Relaxed structures from a DFT study of the reaction O-H* + Ni(dmamp)2 → O-Ni(dmamp)* + Hdmamp (first ligand exchange; dmamp = 1-dimethylamino-2-methyl-2-propoxo) on α-cristobalite SiO2(101) with 4.9 single silanols per nm²

They can include metastable forms and reference structures, such as a clean host or a free molecule. Learned potentials proposed many of the starting structures, and made any amorphous part.

A slab (C12H44N2NiO66Si32), relaxed in r2SCAN+rVV10 with the first 40 atoms held:
157
Lattice="12.8567 0 0 -2.0524 12.6918 0 0 0 27.5" pbc="T T F"
H 7.08 2.814 6
H 3.353 5.987 6
H -0.375 9.16 6
H 8.755 12.333 6
H 1.73 0.184 6.474
H 10.859 3.357 6.474
H 7.132 6.53 6.474
H 3.405 9.703 6.474
O 5.86 1.102 7.332
O 2.133 4.275 7.332
O 11.262 7.448 7.332
O 7.535 10.621 7.332
Si 6.589 2.542 7.355
Si 2.862 5.715 7.355
Si -0.866 8.888 7.355
Si 8.264 12.061 7.355
Si 2.254 0.295 7.843
O 9.267 0.518 7.773
Si 11.383 3.467 7.843
O 5.539 3.691 7.773
Si 7.656 6.64 7.843
O 1.812 6.864 7.773
Si 3.929 9.813 7.843
O 10.941 10.037 7.773
O 0 2.816 7.898
O 9.129 5.989 7.898
O 5.402 9.162 7.898
O 1.675 12.335 7.898
Si 5.232 0.017 8.345
O 2.383 1.84 8.29
Si 1.505 3.19 8.345
O 11.512 5.013 8.29
Si 10.634 6.363 8.345
O 7.785 8.186 8.29
Si 6.907 9.536 8.345
O 4.058 11.358 8.29
O 7.806 2.577 8.414
O 4.078 5.75 8.414
O 0.351 8.923 8.414
O 9.481 12.096 8.414
Si 1.648 8.064 8.849
Si 10.78 11.238 8.85
Si 9.108 1.719 8.853
O 10.406 2.679 8.863
Si 5.377 4.894 8.854
O 6.682 5.846 8.865
O 2.952 9.018 8.865
O -0.774 12.193 8.863
O 5.242 0.649 9.833
O 1.527 3.86 9.804
O 10.638 6.991 9.834
O 6.941 10.165 9.826
O 1.433 7.479 10.339
O 10.588 10.659 10.344
O 8.95 1.133 10.35
O 5.178 4.346 10.364
O 0.106 2.169 11.215
Si 0.869 3.598 11.244
Si 4.604 0.414 11.296
O 9.204 5.363 11.313
Si 9.998 6.777 11.299
O 5.483 8.516 11.269
Si 6.285 9.926 11.274
O 1.784 11.678 11.292
O 3.587 1.617 11.648
O -0.171 4.783 11.591
O 8.999 7.994 11.647
O 5.264 11.134 11.591
Si 9.424 1.347 11.885
Si 5.661 4.539 11.896
Si 1.944 7.666 11.863
Si 11.097 10.872 11.866
O 3.416 7.036 12.048
O 7.125 3.899 12.118
O -0.3 10.219 12.079
O 10.907 0.769 12.158
O -1.617 12.441 12.225
O 9.505 2.916 12.256
O 2.047 3.642 12.341
O 5.784 6.093 12.329
O 2.08 9.228 12.251
O 5.78 0.411 12.411
Si 12.465 1.128 12.361
Si 8.665 4.286 12.399
O 11.177 6.779 12.406
Si 4.937 7.467 12.38
O 7.442 9.945 12.398
Si 1.237 10.602 12.374
O 8.377 0.55 12.824
Si 3.336 2.759 12.777
Si -0.369 5.899 12.751
O 0.912 6.885 12.834
Si 8.786 9.13 12.793
O 10.05 10.133 12.845
Si 5.056 12.229 12.766
O 4.624 3.748 12.858
O -0.112 1.808 13.822
O 8.793 4.88 13.908
O 5.149 8.095 13.868
O 1.364 11.204 13.879
H 4.969 9.036 14.003
H 0.825 1.818 14.083
O 4.834 11.409 14.135
H 2.192 11.628 14.138
H 6.396 1.971 14.241
O 2.974 2.063 14.174
H -0.413 4.238 14.244
O -0.671 5.164 14.172
H 9.667 5.175 14.189
O 8.631 8.485 14.269
H 7.796 8.038 14.441
H 7.812 2.74 14.992
H 4.412 11.797 14.963
C 7.031 1.984 15.124
H 3.24 2.386 15.11
H 5.52 3.843 15.087
H 3.449 4.839 15.117
H 7.495 1.013 15.272
H 0.157 12.554 15.388
H 3.222 9.697 15.617
C 5.666 3.69 16.156
C 3.532 4.97 16.198
H 1.344 10.853 16.225
N 6.215 2.307 16.312
O 3.652 12.272 16.294
C 2.014 0.119 16.425
H 4.031 5.925 16.38
H 1.662 1.146 16.494
H 6.403 4.422 16.504
H 4.753 9.845 16.503
Ni 4.715 1.116 16.576
O 3.618 2.596 16.565
H 2.526 5.019 16.619
C 3.666 9.874 16.599
C 4.301 3.814 16.833
H -0.796 12.135 16.836
C 3.228 11.226 17.158
C 1.696 11.275 17.165
N 1.212 12.688 17.211
H 3.359 9.063 17.263
H 7.96 2.868 17.365
C 7.1 2.2 17.492
H 7.445 1.171 17.571
H 1.25 10.704 17.987
C 4.37 4.024 18.347
H 6.566 2.475 18.397
H 4.937 11.273 18.465
C 3.858 11.422 18.54
C 2.96 0.418 18.596
H 2.661 1.464 18.578
H 5.005 4.875 18.608
H 3.365 4.214 18.729
H 4.748 3.133 18.851
H 3.693 12.438 18.904
H 0.092 12.495 18.995
H 3.835 0.3 19.23
H 3.462 10.714 19.272

A slab (C12H44N2NiO66Si32), relaxed in r2SCAN+rVV10 with the first 40 atoms held:
157
Lattice="12.8567 0 0 -2.0524 12.6918 0 0 0 27.5" pbc="T T F"
H 7.08 2.814 6
H 3.353 5.987 6
H -0.375 9.16 6
H 8.755 12.333 6
H 1.73 0.184 6.474
H 10.859 3.357 6.474
H 7.132 6.53 6.474
H 3.405 9.703 6.474
O 5.86 1.102 7.332
O 2.133 4.275 7.332
O 11.262 7.448 7.332
O 7.535 10.621 7.332
Si 6.589 2.542 7.355
Si 2.862 5.715 7.355
Si -0.866 8.888 7.355
Si 8.264 12.061 7.355
Si 2.254 0.295 7.843
O 9.267 0.518 7.773
Si 11.383 3.467 7.843
O 5.539 3.691 7.773
Si 7.656 6.64 7.843
O 1.812 6.864 7.773
Si 3.929 9.813 7.843
O 10.941 10.037 7.773
O 0 2.816 7.898
O 9.129 5.989 7.898
O 5.402 9.162 7.898
O 1.675 12.335 7.898
Si 5.232 0.017 8.345
O 2.383 1.84 8.29
Si 1.505 3.19 8.345
O 11.512 5.013 8.29
Si 10.634 6.363 8.345
O 7.785 8.186 8.29
Si 6.907 9.536 8.345
O 4.058 11.358 8.29
O 7.806 2.577 8.414
O 4.078 5.75 8.414
O 0.351 8.923 8.414
O 9.481 12.096 8.414
Si 1.648 8.064 8.845
Si 10.781 11.238 8.847
Si 9.108 1.721 8.858
O 10.408 2.677 8.864
Si 5.373 4.894 8.852
O 6.683 5.841 8.866
O 2.953 9.017 8.865
O -0.774 12.194 8.864
O 5.253 0.651 9.831
O 1.508 3.859 9.806
O 10.68 6.972 9.838
O 6.956 10.138 9.842
O 1.418 7.475 10.327
O 10.596 10.649 10.34
O 8.943 1.173 10.371
O 5.131 4.352 10.354
O 0.142 2.151 11.247
Si 4.627 0.391 11.295
Si 0.89 3.589 11.265
O 9.241 5.319 11.296
Si 10.048 6.724 11.296
O 5.526 8.458 11.282
Si 6.319 9.868 11.297
O 1.811 11.654 11.27
O -0.157 4.757 11.649
O 9.03 7.937 11.62
O 5.303 11.073 11.634
O 3.6 1.578 11.665
Si 1.97 7.653 11.834
Si 9.425 1.344 11.911
Si 5.662 4.507 11.873
Si -1.731 10.853 11.854
O 7.134 3.858 11.981
O 3.43 6.984 11.964
O 10.914 0.764 12.138
O -0.269 10.202 12.06
O 2.132 9.214 12.221
O -1.615 12.415 12.234
O 2.097 3.635 12.327
O 5.81 0.373 12.4
Si 12.472 1.107 12.374
O 9.486 2.896 12.372
Si 8.643 4.272 12.379
O 5.792 6.046 12.361
O 11.2 6.735 12.429
Si 4.932 7.419 12.38
O 7.476 9.854 12.432
Si 1.273 10.577 12.353
O 8.4 0.507 12.837
Si 3.36 2.731 12.783
Si -0.314 5.896 12.796
O 0.939 6.914 12.83
Si 8.841 9.06 12.769
O 10.09 10.086 12.834
Si 5.076 12.19 12.783
O 4.669 3.692 12.86
O -0.15 1.752 13.851
O 8.748 4.892 13.88
O 5.02 8.048 13.87
O 1.392 11.174 13.861
H 8.549 5.828 14.003
H 4.944 9.002 13.994
H 0.78 1.863 14.107
H 2.235 11.552 14.14
H 6.406 1.964 14.24
O 2.986 2.05 14.183
O 8.701 8.312 14.213
O 4.836 11.394 14.161
H 12.032 4.374 14.34
O -0.416 5.242 14.274
H 9.446 8.419 14.807
H 7.827 2.726 14.993
H 4.413 11.791 14.987
C 7.042 1.974 15.123
H 3.246 2.387 15.114
H 5.535 3.84 15.088
H 3.469 4.844 15.122
H 7.501 1.001 15.271
H 0.174 12.565 15.374
H 3.224 9.687 15.64
C 5.683 3.687 16.156
C 3.554 4.974 16.202
H 1.346 10.859 16.226
N 6.227 2.301 16.311
O 3.655 12.268 16.307
C 2.022 0.13 16.409
H 4.058 5.927 16.384
H 1.673 1.158 16.474
H 6.424 4.416 16.504
H 4.746 9.832 16.537
Ni 4.723 1.117 16.579
O 3.632 2.6 16.571
H 2.548 5.026 16.621
C 3.659 9.87 16.624
C 4.32 3.815 16.837
H -0.794 12.149 16.816
N 3.264 0.003 17.207
C 3.223 11.227 17.172
C 1.692 11.281 17.168
H 3.341 9.065 17.291
H 7.978 2.852 17.36
C 7.113 2.192 17.492
H 7.448 1.16 17.575
H 1.237 10.713 17.988
H 6.581 2.476 18.395
C 4.395 4.023 18.351
H 4.922 11.274 18.491
C 2.949 0.428 18.589
H 2.663 1.478 18.568
H 5.048 4.858 18.614
C 3.843 11.43 18.558
H 3.394 4.234 18.733
H 4.751 3.122 18.852
H 3.682 12.449 18.912
H 0.069 12.515 18.979
H 3.815 0.3 19.232
H 3.439 10.73 19.293

A slab (C12H44N2NiO66Si32), relaxed in r2SCAN+rVV10 with the first 40 atoms held:
157
Lattice="12.8567 0 0 -2.0524 12.6918 0 0 0 27.5" pbc="T T F"
H 7.08 2.814 6
H 3.353 5.987 6
H -0.375 9.16 6
H 8.755 12.333 6
H 1.73 0.184 6.474
H 10.859 3.357 6.474
H 7.132 6.53 6.474
H 3.405 9.703 6.474
O 5.86 1.102 7.332
O 2.133 4.275 7.332
O 11.262 7.448 7.332
O 7.535 10.621 7.332
Si 6.589 2.542 7.355
Si 2.862 5.715 7.355
Si -0.866 8.888 7.355
Si 8.264 12.061 7.355
Si 2.254 0.295 7.843
O 9.267 0.518 7.773
Si 11.383 3.467 7.843
O 5.539 3.691 7.773
Si 7.656 6.64 7.843
O 1.812 6.864 7.773
Si 3.929 9.813 7.843
O 10.941 10.037 7.773
O 0 2.816 7.898
O 9.129 5.989 7.898
O 5.402 9.162 7.898
O 1.675 12.335 7.898
Si 5.232 0.017 8.345
O 2.383 1.84 8.29
Si 1.505 3.19 8.345
O 11.512 5.013 8.29
Si 10.634 6.363 8.345
O 7.785 8.186 8.29
Si 6.907 9.536 8.345
O 4.058 11.358 8.29
O 7.806 2.577 8.414
O 4.078 5.75 8.414
O 0.351 8.923 8.414
O 9.481 12.096 8.414
Si 5.379 4.893 8.85
Si 10.783 11.244 8.848
Si 9.106 1.72 8.855
O 10.408 2.675 8.863
O 6.68 5.85 8.863
Si 1.648 8.063 8.852
O 2.952 9.017 8.865
O -0.771 12.195 8.864
O 5.221 0.626 9.837
O 1.529 3.827 9.82
O 10.675 7.017 9.817
O 6.909 10.164 9.836
O 5.207 4.312 10.346
O 1.429 7.47 10.337
O 8.928 1.157 10.361
O 10.594 10.7 10.357
O 9.238 5.318 11.198
Si 10.002 6.744 11.248
Si 4.598 0.421 11.312
O 0.131 2.129 11.269
Si 0.876 3.566 11.264
O 5.434 8.553 11.294
Si 6.25 9.951 11.293
O 1.78 11.688 11.386
O 3.581 1.642 11.62
O -0.187 4.744 11.578
O 8.957 7.927 11.583
O 5.277 11.185 11.65
Si 9.435 1.362 11.888
Si 5.696 4.549 11.872
Si 1.923 7.649 11.869
Si 11.083 10.868 11.888
O 10.903 0.735 12.111
O 7.168 3.936 12.125
O 3.393 7.016 12.061
O -0.317 10.228 12.125
O 5.811 6.12 12.222
O 9.554 2.928 12.27
O 2.031 9.204 12.272
O 5.804 0.494 12.384
Si 12.44 1.131 12.428
O 2.047 3.641 12.372
Si 8.715 4.302 12.354
O 11.156 6.763 12.385
Si 4.911 7.457 12.372
O 7.429 9.913 12.408
O -1.67 12.411 12.374
Si 1.23 10.599 12.46
Si 3.377 2.793 12.746
Si -0.397 5.865 12.726
Si 8.753 9.048 12.732
O 4.652 3.78 12.832
O 0.889 6.838 12.821
O 10.02 10.051 12.801
Si 5.058 12.323 12.792
O 8.405 0.596 12.867
O -0.203 1.92 13.824
O 8.944 5.027 13.804
O 4.991 8.052 13.879
O 1.488 11.206 13.924
H 9.859 5.005 14.12
O -0.754 5.116 14.132
O 3.195 2.148 14.219
H -0.446 4.201 14.207
H 8.635 7.366 14.193
O 8.523 8.325 14.174
H 5.837 8.395 14.185
O 4.843 11.672 14.261
H 2.36 1.708 14.429
H 3.965 11.297 14.403
H 10.034 11.842 14.433
H -0.007 8.691 14.493
H 0.114 1.582 14.708
H 1.032 10.908 14.769
H 11.009 9.882 14.897
H 4.32 0.587 15.443
C 9.646 11.837 15.444
C 0.089 8.415 15.544
H 8.757 11.196 15.477
H 1.559 3.7 15.561
H 11.435 0.156 15.746
H -0.468 7.488 15.7
H 1.143 8.218 15.753
C 11.023 9.911 15.985
O 0.794 1.243 16.205
H 10.244 9.228 16.342
O 0.387 10.687 16.255
H 3.328 2.395 16.389
C -0.422 9.536 16.444
N 10.678 11.314 16.363
Ni -0.502 12.278 16.446
C 4.394 0.226 16.463
C 1.095 3.604 16.544
H 0.025 3.803 16.457
H 2.53 11.846 16.465
H 5.21 0.744 16.98
C 1.314 2.205 17.112
N 3.119 0.47 17.178
C 2.825 1.939 17.237
H 1.525 4.367 17.198
C 10.102 11.382 17.724
H 9.203 10.755 17.772
C -0.326 9.078 17.903
H 9.833 12.415 17.936
H -1.045 8.286 18.126
H 0.678 8.69 18.087
H 3.249 2.358 18.156
H 12.382 2.323 18.306
H 1.391 11.525 18.446
C 0.583 2.098 18.453
H 10.817 11.036 18.464
C 1.214 12.594 18.537
H -0.486 9.903 18.597
H 0.654 1.091 18.866
H 4.117 0.377 19.042
H 2.367 0.074 19.123
H 0.987 2.802 19.185

A slab (C12H44N2NiO66Si32), relaxed in r2SCAN+rVV10 with the first 40 atoms held:
157
Lattice="12.8567 0 0 -2.0524 12.6918 0 0 0 27.5" pbc="T T F"
H 7.08 2.814 6
H 3.353 5.987 6
H -0.375 9.16 6
H 8.755 12.333 6
H 1.73 0.184 6.474
H 10.859 3.357 6.474
H 7.132 6.53 6.474
H 3.405 9.703 6.474
O 5.86 1.102 7.332
O 2.133 4.275 7.332
O 11.262 7.448 7.332
O 7.535 10.621 7.332
Si 6.589 2.542 7.355
Si 2.862 5.715 7.355
Si -0.866 8.888 7.355
Si 8.264 12.061 7.355
Si 2.254 0.294 7.843
O 9.266 0.518 7.774
Si 11.383 3.467 7.843
O 5.539 3.691 7.774
Si 7.656 6.64 7.843
O 1.812 6.864 7.774
Si 3.929 9.813 7.843
O 10.942 10.037 7.774
O 0 2.816 7.898
O 9.129 5.989 7.898
O 5.402 9.162 7.898
O 1.675 12.335 7.898
Si 5.232 0.017 8.345
O 2.383 1.84 8.29
Si 1.505 3.19 8.345
O 11.512 5.013 8.29
Si 10.634 6.363 8.345
O 7.785 8.186 8.29
Si 6.907 9.536 8.345
O 4.058 11.358 8.29
O 7.806 2.577 8.414
O 4.078 5.75 8.414
O 0.351 8.923 8.414
O 9.48 12.096 8.414
Si 1.654 8.071 8.849
Si 9.107 1.72 8.85
O 10.408 2.677 8.863
Si 5.375 4.89 8.852
O 6.679 5.844 8.865
O 2.956 9.022 8.864
Si 10.781 11.239 8.855
O -0.774 12.194 8.864
O 5.259 0.655 9.82
O 1.545 3.844 9.817
O 10.639 6.99 9.836
O 6.897 10.147 9.836
O 8.934 1.14 10.347
O 5.153 4.296 10.336
O 1.469 7.529 10.359
O 10.599 10.676 10.36
O 0.107 2.147 11.201
Si 0.873 3.572 11.25
Si 4.604 0.393 11.263
O 9.163 5.378 11.294
Si 9.979 6.776 11.294
Si 6.274 9.939 11.311
O 1.803 11.649 11.262
O 5.509 8.514 11.38
O 3.542 1.571 11.576
O -0.168 4.757 11.587
O 9.006 8.011 11.648
O 5.256 11.159 11.62
Si 9.422 1.376 11.874
Si 5.649 4.475 11.867
Si 1.955 7.699 11.89
Si -1.75 10.88 11.887
O 10.893 0.763 12.127
O 7.119 3.841 12.055
O 3.412 7.062 12.134
O -0.281 10.254 12.105
O 9.536 2.947 12.226
O 5.758 6.029 12.268
O -1.63 12.447 12.27
O 5.771 0.462 12.376
Si 12.441 1.13 12.356
O 2.028 3.589 12.385
Si 8.636 4.283 12.372
O 11.155 6.738 12.411
O 2.058 9.244 12.373
O 7.479 10.012 12.382
Si 1.254 10.653 12.422
Si 4.963 7.427 12.458
Si 3.332 2.691 12.726
Si -0.373 5.878 12.736
Si 5.05 12.308 12.748
O 8.376 0.605 12.831
O 4.618 3.663 12.821
O 0.89 6.886 12.804
Si 8.785 9.149 12.791
O 10.079 10.114 12.868
O -0.187 1.852 13.807
O 1.456 11.445 13.82
O 8.709 4.882 13.877
O 5.235 8.036 13.92
H 0.729 1.832 14.122
O 2.976 1.939 14.131
H 3.278 1.021 14.2
H -0.496 4.198 14.198
O -0.593 5.158 14.181
H 9.545 5.249 14.179
O 4.875 11.662 14.22
O 8.567 8.495 14.259
H 7.684 8.129 14.397
H 0.948 8.684 14.442
H 3.771 5.527 14.492
H 4.038 11.24 14.461
H 1.805 11.111 14.692
H 4.791 7.738 14.773
H 1.937 6.725 14.894
H 6.039 10.113 15.42
C 3.867 5.25 15.543
H -0.322 8.03 15.491
C 0.565 8.673 15.455
H 5.346 0.551 15.551
H 3.309 4.323 15.697
H 4.921 5.053 15.752
H 0.3 9.682 15.762
C 1.947 6.749 15.983
O 2.541 10.777 16.172
H 1.165 6.066 16.334
O 4.168 7.519 16.263
H 3.811 0.642 16.444
C 3.356 6.369 16.446
N 1.604 8.151 16.366
H 6.313 8.685 16.446
Ni 3.282 9.115 16.439
C 6.123 9.756 16.441
H 5.07 11.929 16.385
C 4.881 0.446 16.532
H 6.942 10.277 16.949
C 3.05 11.735 17.091
H 5.305 1.205 17.193
N 4.853 10.001 17.166
C 4.56 11.47 17.227
C 1.036 8.215 17.731
H 0.143 7.58 17.785
C 3.449 5.904 17.903
H 0.759 9.244 17.945
H 2.725 5.115 18.122
H 4.451 5.51 18.085
H 4.975 11.885 18.152
H 1.251 11.83 18.271
H 5.179 8.362 18.432
C 2.31 11.615 18.426
H 1.759 7.876 18.467
C 5.01 9.433 18.524
H 3.293 6.726 18.601
H 2.388 10.607 18.835
H 5.868 9.903 19.021
H 4.117 9.612 19.118
H 2.702 12.32 19.163

A slab (H16O64Si32), relaxed in r2SCAN+rVV10 with the first 40 atoms held:
112
Lattice="12.8567 0 0 -2.0524 12.6918 0 0 0 27.5" pbc="T T F"
H 7.08 2.814 6
H 3.353 5.987 6
H -0.375 9.16 6
H 8.755 12.333 6
H 1.73 0.184 6.474
H 10.859 3.357 6.474
H 7.132 6.53 6.474
H 3.405 9.703 6.474
O 5.86 1.102 7.332
O 2.133 4.275 7.332
O 11.262 7.448 7.332
O 7.535 10.621 7.332
Si 6.589 2.542 7.355
Si 2.862 5.715 7.355
Si -0.866 8.888 7.355
Si 8.264 12.061 7.355
Si 2.254 0.294 7.843
O 9.266 0.518 7.774
Si 11.383 3.467 7.843
O 5.539 3.691 7.774
Si 7.656 6.64 7.843
O 1.812 6.864 7.774
Si 3.929 9.813 7.843
O 10.942 10.037 7.774
O 0 2.816 7.898
O 9.129 5.989 7.898
O 5.402 9.162 7.898
O 1.675 12.335 7.898
Si 5.232 0.017 8.345
O 2.383 1.84 8.29
Si 1.505 3.19 8.345
O 11.512 5.013 8.29
Si 10.634 6.363 8.345
O 7.785 8.186 8.29
Si 6.907 9.536 8.345
O 4.058 11.358 8.29
O 7.806 2.577 8.414
O 4.078 5.75 8.414
O 0.351 8.923 8.414
O 9.48 12.096 8.414
Si 10.78 11.239 8.849
Si 9.106 1.72 8.851
O 10.408 2.675 8.864
Si 5.376 4.892 8.856
O 6.68 5.846 8.864
Si 1.647 8.066 8.852
O 2.954 9.016 8.865
O -0.773 12.193 8.863
O 5.272 0.639 9.834
O 1.541 3.839 9.819
O 10.638 7.003 9.826
O 6.936 10.153 9.835
O 8.927 1.14 10.349
O 1.412 7.509 10.349
O 10.584 10.668 10.345
O 5.176 4.328 10.358
O 0.099 2.152 11.21
O 1.792 11.624 11.23
Si 4.614 0.357 11.274
Si 0.878 3.572 11.259
O 9.21 5.348 11.272
Si 9.995 6.764 11.285
O 5.488 8.492 11.282
Si 6.293 9.898 11.288
O 3.586 1.551 11.622
O -0.145 4.765 11.61
O 8.987 7.972 11.645
O 5.269 11.109 11.618
Si 9.428 1.361 11.873
Si 5.662 4.5 11.896
Si 1.931 7.66 11.874
Si 11.089 10.875 11.868
O 3.403 7.021 12.009
O 10.897 0.742 12.115
O 7.139 3.887 12.094
O -0.302 10.232 12.071
O -1.62 12.44 12.245
O 9.531 2.923 12.25
O 5.763 6.055 12.326
O 2.074 9.216 12.315
O 5.767 0.352 12.414
Si 12.445 1.119 12.355
O 2.044 3.567 12.38
Si 8.674 4.289 12.382
O 11.181 6.771 12.382
Si 4.922 7.429 12.375
O 7.443 9.918 12.42
Si 1.236 10.597 12.36
Si 5.08 12.247 12.75
O 8.383 0.571 12.832
Si 3.352 2.692 12.75
O 4.629 3.678 12.836
Si -0.377 5.889 12.757
O 0.907 6.87 12.843
Si 8.797 9.102 12.8
O 10.041 10.13 12.836
O -0.196 1.815 13.814
O 1.403 11.317 13.819
O 8.81 4.926 13.866
O 5.099 8.036 13.87
H 4.91 8.968 14.018
H 0.708 1.782 14.159
O 2.992 1.974 14.168
H 9.702 5.084 14.201
O -0.726 5.168 14.171
O 4.865 11.499 14.19
H 3.311 1.073 14.293
H -0.423 4.262 14.296
O 8.694 8.463 14.278
H 2.224 11.141 14.29
H 8.059 7.755 14.42
H 5.513 11.673 14.876

A slab (C6H29NNiO65Si32), relaxed in r2SCAN+rVV10 with the first 40 atoms held:
134
Lattice="12.8567 0 0 -2.0524 12.6918 0 0 0 27.5" pbc="T T F"
H 7.08 2.814 6
H 3.353 5.987 6
H -0.375 9.16 6
H 8.755 12.333 6
H 1.73 0.184 6.474
H 10.859 3.357 6.474
H 7.132 6.53 6.474
H 3.405 9.703 6.474
O 5.86 1.102 7.332
O 2.133 4.275 7.332
O 11.262 7.448 7.332
O 7.535 10.621 7.332
Si 6.589 2.542 7.355
Si 2.862 5.715 7.355
Si -0.866 8.888 7.355
Si 8.264 12.061 7.355
Si 2.254 0.295 7.843
O 9.267 0.518 7.773
Si 11.383 3.467 7.843
O 5.539 3.691 7.773
Si 7.656 6.64 7.843
O 1.812 6.864 7.773
Si 3.929 9.813 7.843
O 10.941 10.037 7.773
O 0 2.816 7.898
O 9.129 5.989 7.898
O 5.402 9.162 7.898
O 1.675 12.335 7.898
Si 5.232 0.017 8.345
O 2.383 1.84 8.29
Si 1.505 3.19 8.345
O 11.512 5.013 8.29
Si 10.634 6.363 8.345
O 7.785 8.186 8.29
Si 6.907 9.536 8.345
O 4.058 11.358 8.29
O 7.806 2.577 8.414
O 4.078 5.75 8.414
O 0.351 8.923 8.414
O 9.481 12.096 8.414
Si 1.648 8.063 8.844
Si 9.105 1.716 8.858
O 10.407 2.675 8.864
Si 5.376 4.892 8.86
O 6.682 5.844 8.865
O 2.95 9.02 8.867
Si 10.785 11.241 8.851
O -0.772 12.198 8.864
O 5.199 0.701 9.802
O 1.538 3.867 9.801
O 10.634 6.982 9.837
O 6.942 10.169 9.825
O 1.418 7.47 10.329
O 8.935 1.127 10.355
O 5.178 4.347 10.373
O 10.653 10.672 10.36
O 0.14 2.168 11.211
Si 0.884 3.607 11.242
Si 4.647 0.464 11.292
Si 10.012 6.763 11.31
O 5.522 8.499 11.266
Si 6.3 9.924 11.281
O 1.889 11.689 11.334
O 9.241 5.339 11.35
O -0.166 4.782 11.587
O 5.264 11.113 11.612
O 3.572 1.591 11.718
O 9.012 7.979 11.66
Si 1.965 7.631 11.839
Si 9.427 1.312 11.891
Si 5.669 4.526 11.909
Si -1.718 10.897 11.889
O 3.438 7.005 11.982
O 10.929 0.756 12.112
O 7.135 3.889 12.111
O 2.124 9.199 12.22
O -0.233 10.3 12.168
O 5.899 0.556 12.294
O 9.499 2.877 12.283
O 2.061 3.67 12.34
O 5.796 6.08 12.344
O -1.597 12.461 12.271
Si 12.469 1.147 12.36
Si 8.673 4.258 12.421
O 11.21 6.798 12.399
Si 4.947 7.452 12.365
O 7.476 9.951 12.389
Si 1.337 10.586 12.364
Si -0.354 5.897 12.75
Si 3.326 2.776 12.807
O 0.94 6.871 12.831
Si 8.814 9.131 12.791
O 10.095 10.12 12.839
Si 5.037 12.233 12.773
O 8.439 0.465 12.853
O 4.639 3.725 12.874
O -0.159 1.858 13.813
O 5.093 8.097 13.85
O 8.784 4.841 13.933
O 1.677 11.134 13.899
H 4.846 9.023 13.978
H 0.768 1.912 14.1
O 4.578 11.547 14.138
O 2.863 2.206 14.242
H -0.43 4.23 14.232
H 9.658 5.11 14.238
O -0.665 5.163 14.168
O 8.669 8.511 14.279
H 7.853 8.037 14.463
H 0.95 11.458 14.463
H 3.194 1.395 14.735
H 6.071 2.234 14.706
H 7.578 1.296 14.846
Ni 3.022 12.205 14.91
C 6.746 1.727 15.395
O 3.51 0.132 15.634
N 6.016 0.651 16.116
H 7.132 2.449 16.122
H 5.616 12.056 16.205
H 4.752 2.26 16.576
H 2.444 2.221 16.876
C 4.95 12.561 16.899
C 3.701 0.463 17.006
C 4.986 1.287 17.009
H 1.606 0.747 17.386
H 2.463 11.181 17.412
H 7.568 0.55 17.544
C 2.531 1.317 17.479
H 4.438 11.826 17.514
H 0.761 11.371 17.809
C 1.729 11.872 17.831
H 5.414 1.443 18.004
H 2.654 1.602 18.526
H 1.988 12.08 18.872
